DFT results

According to r²SCAN on r²SCAN+rVV10 geometries, a surface O atom (bonded to La, and to C of the adsorbate; 1.8 Å above the adsorbate-free surface's top heavy atom) beside intact adsorbed Mo(CO)6 on bare hexagonal La2O3(0001) (coverage 0.83 per nm²) (remark: a bond of the surface opens) has a ground-state Bader charge of O of -1.25 e.
According to r²SCAN on r²SCAN+rVV10 geometries, a surface O atom (bonded to H and Hf, and to Sn of the adsorbate; 0.1 Å above the adsorbate-free surface's top heavy atom) beside intact adsorbed Sn(NMe2)4 on hydroxyl-covered monoclinic HfO2(-111) with OH densities of 2.3 nm⁻² (terminal) and 2.3 nm⁻² (bridging) (0.76 nm⁻² coverage) (remark: at best metastable, as a reacted form is lower) has a ground-state Bader charge of O of -1.32 e and a QTAIM charge of O in the presence of the core hole, including the hole's charge of -0.83 e.
At the r2SCAN meta-GGA level, the N-vacancy pair (N_O–V_La) in rhombohedral lanthanum aluminium oxide (q = +2) shows a net Bader charge of one oxygen atom located 4.1 Å from the centre of the defect of -1.56 e, a net Bader charge of one oxygen atom located 4.2 Å from the centre of the defect of -1.58 e, a net Bader charge of one oxygen atom located 4.3 Å from the centre of the defect of -1.55 e and a net Bader charge of one oxygen atom located 4.5 Å from the centre of the defect of -1.57 e.
According to r2SCAN meta-GGA, the Ti-O pair (Ti_Zr–O_i) in monoclinic zirconium(IV) oxide [P21/c, monoclinic] (q = +2) has a net Bader charge of one oxygen atom located 1.1 Å from the centre of the defect of -0.14 e, a net Bader charge of one oxygen atom located 1.4 Å from the centre of the defect of -0.68 e, a net Bader charge of one oxygen atom located 1.5 Å from the centre of the defect of -0.66 e, a net Bader charge of one oxygen atom located 2.1 Å from the centre of the defect of -1.29 e, a net Bader charge of one oxygen atom located 2.3 Å from the centre of the defect of -1.32 e and a net Bader charge of one oxygen atom located 2.4 Å from the centre of the defect of -1.25 e.
According to r²SCAN on r²SCAN+rVV10 geometries, a surface O atom (bonded to H and Si, and to Sr of the adsorbate; 0.4 Å below the adsorbate-free surface's top heavy atom) beside intact adsorbed Sr(C5Me5)2 on α-cristobalite SiO2(101) with 4.9 single silanols per nm² (coverage 0.61 per nm²) (remark: at best metastable, as a reacted form is lower) has a ground-state Bader charge of O of -1.50 e and a QTAIM charge of O in the presence of the core hole, including the hole's charge of -0.88 e.
According to r2SCAN meta-GGA, the C-Zr pair (C_Al–Zr_Al) in α-aluminum(III) oxide [R-3c, rhombohedral] (charge +2, atom: O with 1 C at 1.30 Å and 1 Al at 2.01 Å, 1.3 Å from the defect) has a ground-state Bader charge of O of -1.37 e and a change in O Bader charge relative to the perfect crystal of 0.30 e.
According to r²SCAN on r²SCAN+rVV10 geometries, a surface O atom (bonded to Zn, and to C of the adsorbate; accepting an H bond from O; 0.7 Å above the adsorbate-free surface's top heavy atom) beside reacted HCOOH (split into OH (on Zn) and CHO (on O and Zn)) on hydroxylated wurtzite ZnO(0001), with 5.6 bridging OH per nm² (coverage 0.92 per nm²) (remark: the slab has an unscreened polarization field; other products may be lower) has a ground-state Bader charge of O of -1.25 e and a QTAIM charge of O in the presence of the core hole, including the hole's charge of -0.73 e.
At the r2SCAN meta-GGA level, an O atom (bonded to 3 Zr at 2.10 to 2.26 Å and 1 Y at 2.25 Å; bonded to the added Y; 4.5 Å into the monoclinic ZrO2(010) from the electrode's outer plane) at Y on Zr's site (2.9 Å into the monoclinic ZrO2(010) from the electrode's outer plane) in a stack of TiN(001)/m-ZrO2(010)/TiN(001) (+5.5 O/nm²) (remark: one small model of the interface) shows a ground-state Bader charge of O of -1.37 e and a number of extra electrons on the core-ionised atom in bands within approximately 1 eV of the Fermi level of 0.00.
According to r2SCAN meta-GGA, an O interstitial defect in niobium(III) nitride (NbN) [P-6m2, hexagonal] (ground-state configuration, O adjacent to 3 Nb and 6 N) has a partial charge on oxygen from Bader analysis of -1.12 e and an O Bader volume of 7.3 Å^3.
At the r2SCAN meta-GGA level, Al on Y's site next to interstitial H in cubic Y2O3 [Ia-3] (charge +1, on the Y site with 6 O at 2.25 to 2.33 Å) shows a net Bader charge of one oxygen atom located 1.4 Å from the centre of the defect of -1.56 e, a net Bader charge of one oxygen atom located 1.8 Å from the centre of the defect of -1.45 e, a net Bader charge of one oxygen atom located 2.2 Å from the centre of the defect of -1.57 e, a net Bader charge of one oxygen atom located 2.3 Å from the centre of the defect of -1.57 e, a net Bader charge of one oxygen atom located 2.8 Å from the centre of the defect of -1.55 e and a net Bader charge of one oxygen atom located 3.1 Å from the centre of the defect of -1.43 e.
At the r2SCAN meta-GGA level, the La-Ti pair (La_Zr–Ti_Hf) in hafnium zirconate (HfZrO4) [Pc, monoclinic] (-1 charge state, polar o-phase, Hf and Zr ordered on alternate (001) planes) shows an average partial charge from Bader analysis of 2 oxygen atoms 3.2 Å away from the defect center of -1.32 e, a net Bader charge of one zirconium atom located 3.4 Å from the centre of the defect of 2.65 e, a net Bader charge of one oxygen atom located 3.4 Å from the centre of the defect of -1.35 e, a net Bader charge of one oxygen atom located 3.5 Å from the centre of the defect of -1.31 e, an average partial charge from Bader analysis of 2 oxygen atoms 3.8 Å away from the defect center of -1.31 e and a net Bader charge of one oxygen atom located 3.9 Å from the centre of the defect of -1.33 e.
According to r²SCAN on r²SCAN+rVV10 geometries, an O atom (bonded to 2 O) of intact adsorbed O3 on clean GaAs(110) (0.74 nm⁻² coverage) (remark: at best metastable, as a reacted form is lower; a bond of the surface opens; less sure, as electrons probably drifted into a level that the hole pulls down) has a QTAIM charge of O in the presence of the core hole, including the hole's charge of -0.07 e and an extra electrons in the adsorbate's Bader volumes with the core hole relative to the ground state (overestimate of charge transfer) of 0.76.
At the r²SCAN on r²SCAN+rVV10 geometries level, an O atom (in C11H19O2Ti; bonded to H and Ti, and to Ti of the surface) of the adsorbed product of the step O-Ti(C5Me5)(OMe)2* + H2O → O-Ti(C5Me5)(OH)(OMe)* + MeOH (earlier: Ti(C5Me5)(OMe)3 binds at O-H and loses OMe as MeOH) on hydroxylated (001) face of anatase-phase TiO2 bearing 4.7 terminal OH groups per square nanometer (0.78 nm⁻² coverage) (remark: the real surface's full reconstruction is left out; the product may have lower forms) shows a ground-state Bader charge of O of -1.27 e, a QTAIM charge of O in the presence of the core hole, including the hole's charge of -0.81 e and an extra electrons in the adsorbate's Bader volumes with the core hole relative to the ground state (overestimate of charge transfer) of 0.22.
At the r2SCAN meta-GGA level, a single O atom inserted into amorphous Mo36Si18N46 (in one cell, at the highest saddle of the easiest endless path, with nearby atoms Si 1.61, Mo 1.89, N 2.22 Å away) (remark: a learned potential made the glass) shows an AIM charge of O of -1.36 e, an approximate partial atomic volume of oxygen of 12.4 Å^3, a shift in the cell's net magnetic moment on O addition of -0.32 μ_B and a maximum atomic displacement in the host (occurring for Si) of 0.39 Å.
According to r2SCAN meta-GGA, an O atom (bonded to 2 Hf at 1.90 to 1.97 Å with an angle of 132°; 2.3 Å from the defect's centre; 2.3 Å into the amorphous HfO2 from the electrode's outer plane) at a Ti vacancy (in the electrode's outer plane) in a stack of TiN(001)/a-HfO2/TiN(001) stack (remark: one small model of the interface; the stack has a lower, rebuilt form) has a ground-state Bader charge of O of -1.25 e and a number of extra electrons on the core-ionised atom in bands within approximately 1 eV of the Fermi level of 0.00.
At the r²SCAN on r²SCAN+rVV10 geometries level, an O atom (bonded to C; one of 2 alike) of intact adsorbed Co(CO)3(NO) on 0.25 ML O(fcc)/Ir(111)-(2×2) (0.98 nm⁻² coverage) (remark: partly dissociated, with a bond stretched by over 18%; at best metastable, as a reacted form is lower) shows a ground-state Bader charge of O of -1.12 e, a QTAIM charge of O in the presence of the core hole, including the hole's charge of -0.71 e, an extra electrons in the adsorbate's Bader volumes with the core hole relative to the ground state (overestimate of charge transfer) of 0.87 and a full span of initial-state O 1s XPS shifts within the set of like atoms (highest − lowest) of 0.18 eV.
At the r²SCAN on r²SCAN+rVV10 geometries level, a surface O atom (bonded to Si, and to Al of the adsorbate; 0.1 Å below the adsorbate-free surface's top heavy atom) beside reacted Al(NMe2)3 (turned into C6H19AlN3 (with H from the slab, on O)) on (OH + H)/Si(100)-(2×1) (one pair per dimer, all OH on one side of the row) (0.85 nm⁻² coverage) (remark: the surface is metastable, as it has a lower form; other products may be lower) shows a ground-state Bader charge of O of -1.64 e and a QTAIM charge of O in the presence of the core hole, including the hole's charge of -0.95 e.
According to r2SCAN meta-GGA, the F-Si pair (F_O–Si_Hf) in hafnium(IV) silicate (HfSiO4) [I41/amd, tetragonal] (q = -1) has a net Bader charge of one oxygen atom located 3.6 Å from the centre of the defect of -1.49 e, an average partial charge from Bader analysis of 2 oxygen atoms 3.7 Å away from the defect center of -1.49 e, a net Bader charge of one hafnium atom located 3.7 Å from the centre of the defect of 2.72 e and a net Bader charge of one silicon atom located 4.0 Å from the centre of the defect of 3.18 e.
At the r2SCAN meta-GGA level, As on Ge's site next to Ga on Ge's site in rutile GeO2 [P42/mnm] (charge 0) shows an average partial charge from Bader analysis of 2 oxygen atoms 1.2 Å away from the defect center of -1.24 e, an average partial charge from Bader analysis of 4 oxygen atoms 2.4 Å away from the defect center of -1.27 e, an average partial charge from Bader analysis of 2 oxygen atoms 3.1 Å away from the defect center of -1.23 e, an average partial charge from Bader analysis of 2 oxygen atoms 3.2 Å away from the defect center of -1.30 e, an average partial charge from Bader analysis of 2 oxygen atoms 3.6 Å away from the defect center of -1.29 e and an average partial charge from Bader analysis of 2 germanium atoms 4.3 Å away from the defect center of 2.58 e.
According to r²SCAN on r²SCAN+rVV10 geometries, an O atom (in CO; bonded to C) of the adsorbed product of the step Ni(CO)4 → Ni(CO)3* + CO* on clean Rh(111) (1.01 nm⁻² coverage) (remark: the product may have lower forms) has a ground-state Bader charge of O of -1.11 e, a QTAIM charge of O in the presence of the core hole, including the hole's charge of -0.73 e and an extra electrons in the adsorbate's Bader volumes with the core hole relative to the ground state (overestimate of charge transfer) of 0.91.